Calculated properties

PBE0-D3(BJ)//ωB97X-D3(BJ) gives the reactant complex of the gas-phase oxidative addition CoCl2 + CH3CH2I → Co(C2H5)Cl2I (quartet) (remark: not checked against measurements) a relative enthalpy ΔH at 298 K (isolated reactants taken as zero) of -69.6 kJ/mol.

ωB97M-V//ωB97X-D3(BJ) predicts that the reactant complex of the gas-phase abstraction CuCl + GeH3 → Cu + GeH3Cl (doublet) (remark: not checked against measurements) has a relative enthalpy ΔH at 298 K (isolated reactants taken as zero) of -116.3 kJ/mol.

r2SCAN-D4//ωB97X-D3(BJ) predicts that the MoO(OH)2Cl2···H2O precursor complex on the gas-phase protolysis pathway to MoO(OH)3Cl + HCl (singlet) (remark: not checked against measurements) has a relative enthalpy ΔH at 298 K (isolated reactants taken as zero) of -40.9 kJ/mol.

ωB97M-V//ωB97X-D3(BJ) gives the entrance-channel complex of the gas-phase ScHCl2 + BH3 → ScH2Cl + BH2Cl exchange reaction (singlet) (remark: not checked against measurements) a relative enthalpy ΔH at 298 K (isolated reactants taken as zero) of -230.6 kJ/mol.

ωB97M-V//ωB97X-D3(BJ) predicts that the product complex of the gas-phase ligand exchange Ti(CH3)3F + Al(CH3)3 → Ti(CH3)4 + Al(CH3)2F (singlet) (remark: not checked against measurements) has a relative enthalpy ΔH at 298 K (isolated reactants taken as zero) of -59.1 kJ/mol.

r2SCAN-D4//ωB97X-D3(BJ) predicts that the reactant complex of the gas-phase ligand exchange TaI5 + Al(N(CH3)2)3 → Ta(N(CH3)2)I4 + Al(N(CH3)2)2I (singlet) (remark: not checked against measurements) has a relative enthalpy ΔH at 298 K (isolated reactants taken as zero) of -24.5 kJ/mol.

ωB97M-V//ωB97X-D3(BJ) (ωB97X-V for some structures) gives the gas-phase product complex Co((CH3)3CNH)(CO)3·CH3CHCH2 from the protonolysis Co(CH2CHCH2)(CO)3 + (CH3)3CNH2 (singlet) (remark: not checked against measurements) a relative enthalpy ΔH at 298 K (isolated reactants taken as zero) of 58.0 kJ/mol.

PW6B95-D3(BJ)//ωB97X-D3(BJ) predicts that the reactant complex of the gas-phase oxygen transfer MoBr4 + N2O → MoOBr4 + N2 (triplet) (remark: not checked against measurements) has a relative enthalpy ΔH at 298 K (isolated reactants taken as zero) of -9.5 kJ/mol.

ωB97M-V//ωB97X-D3(BJ) predicts that the product complex (PC) for the ligand exchange NbH2F3(g) + AlH3(g) → NbH3F2(g) + AlH2F(g) (singlet) (remark: not checked against measurements) has a relative enthalpy ΔH at 298 K (isolated reactants taken as zero) of -181.8 kJ/mol.

PW6B95-D3(BJ)//ωB97X-D3(BJ) predicts that the reactant complex of the gas-phase protolysis Al(CH3O)F2 + CH3OH → Al(CH3O)2F + HF (singlet) (remark: not checked against measurements) has a relative enthalpy ΔH at 298 K (isolated reactants taken as zero) of -123.9 kJ/mol.

PW6B95-D3(BJ)//ωB97X-D3(BJ) gives the reactant complex of the gas-phase ligand exchange Cu(acac)2 + SiH2I2 → Cu(acac)I + SiH2IOC(CH3)(CHC(CH3)(O)) (doublet; acac: acetylacetonate) (remark: not checked against measurements) a relative enthalpy ΔH at 298 K (isolated reactants taken as zero) of -29.0 kJ/mol.

PW6B95-D3(BJ)//ωB97X-D3(BJ) gives the reactant complex of the gas-phase protolysis MoO2(acac)2 + HCOOH → MoO2(HCOO)(acac) + Hacac (singlet; Hacac: acetylacetone (enol), acac: acetylacetonate) (remark: not checked against measurements) a relative enthalpy ΔH at 298 K (isolated reactants taken as zero) of -44.6 kJ/mol.

ωB97M-V//ωB97X-D3(BJ) gives the product complex (PC) for the ligand exchange TiF4(g) + In(CH3)3(g) → Ti(CH3)F3(g) + In(CH3)2F(g) (singlet) (remark: not checked against measurements) a relative enthalpy ΔH at 298 K (isolated reactants taken as zero) of -63.7 kJ/mol.

r2SCAN-D4//ωB97X-D3(BJ) predicts that the reactant complex of the gas-phase abstraction Rh(Me-amd)(CO)2 + F → Rh(CH3NC(CH3)NCH2)(CO)2 + HF (doublet; Me-amd: N,N'-dimethylacetamidinate) (remark: not checked against measurements) has a relative enthalpy ΔH at 298 K (isolated reactants taken as zero) of -258.4 kJ/mol.

r2SCAN-D4//ωB97X-D3(BJ) predicts that the product complex of the gas-phase ligand exchange Rh(C2H4)2(acac) + AlCl3 → Rh(C2H4)2Cl + Al(acac)Cl2 (singlet; acac: acetylacetonate) (remark: not checked against measurements) has a relative enthalpy ΔH at 298 K (isolated reactants taken as zero) of -179.4 kJ/mol.

ωB97M-V//ωB97X-D3(BJ) gives the reactant complex of the gas-phase oxygen transfer Ru(CH3)Cp(CO) + N2O → RuO(CH3)Cp(CO) + N2 (singlet) (remark: not checked against measurements) a relative enthalpy ΔH at 298 K (isolated reactants taken as zero) of -29.4 kJ/mol.

ωB97M-V//ωB97X-D3(BJ) gives the gas-phase adduct of Mo(CH2CHCHCH2)2 with H2O preceding oxidative addition to form MoH(CH2CHCHCH2)2(OH) (triplet) (remark: not checked against measurements) a relative enthalpy ΔH at 298 K (isolated reactants taken as zero) of -39.1 kJ/mol.

PW6B95-D3(BJ)//ωB97X-D3(BJ) gives an intermediate of the gas-phase ligand exchange Rh(acac)(cod) + SiCl4 → Rh(cod)Cl + SiCl3OC(CH3)(CHC(CH3)(O)) (singlet, with both the old and the new bonds; acac: acetylacetonate, cod: 1,5-cyclooctadiene) (remark: not checked against measurements) a relative enthalpy ΔH at 298 K (isolated reactants taken as zero) of 17.6 kJ/mol.

PBE0-D3(BJ)//ωB97X-D3(BJ) gives the Al(OH)2F···H2O precursor complex on the gas-phase protolysis pathway to Al(OH)3 + HF (singlet) (remark: not checked against measurements) a relative enthalpy ΔH at 298 K (isolated reactants taken as zero) of -98.6 kJ/mol.

r2SCAN-D4//ωB97X-D3(BJ) predicts that the product complex (PC) for the ligand exchange CoCl2(g) + Zn(C2H5)2(g) → Co(C2H5)Cl(g) + Zn(C2H5)Cl(g) (quartet) (remark: not checked against measurements) has a relative enthalpy ΔH at 298 K (isolated reactants taken as zero) of -130.3 kJ/mol.

r2SCAN-D4//ωB97X-D3(BJ) predicts that the product complex (PC) for the ligand exchange PtF6(g) + SiH2Cl2(g) → PtHF5(g) + SiHCl2F(g) (triplet) (remark: not checked against measurements; strong spin-orbit coupling is left out) has a relative enthalpy ΔH at 298 K (isolated reactants taken as zero) of -171.7 kJ/mol.

PBE0-D3(BJ)//ωB97X-D3(BJ) predicts that the product complex of the gas-phase abstraction TiCpCl3 + GeH3 → TiCpCl2 + GeH3Cl (doublet) (remark: not checked against measurements) has a relative enthalpy ΔH at 298 K (isolated reactants taken as zero) of -98.9 kJ/mol.

PBE0-D3(BJ)//ωB97X-D3(BJ) predicts that the reactant complex of the gas-phase ligand exchange WOF4 + SiH2I2 → WOF3I + SiH2FI (singlet) (remark: not checked against measurements) has a relative enthalpy ΔH at 298 K (isolated reactants taken as zero) of -23.4 kJ/mol.

ωB97M-V//ωB97X-D3(BJ) gives the entrance-channel complex of the gas-phase HfI4 + SiH(CH3)3 → HfHI3 + SiI(CH3)3 exchange reaction (singlet) (remark: not checked against measurements) a relative enthalpy ΔH at 298 K (isolated reactants taken as zero) of -35.1 kJ/mol.